Simulation summary

| Crystal | Space group | Theory | Remark | Mixing energy relative to Tl2AlF5 and Ag2AlF5 in the I4mm structure [meV/atom] |
|---|---|---|---|---|
| TlAgAlF5 | Imm2 | r2SCAN+rVV10 | doubtful: the cell and its end members may not have kept one structure | 24.36 |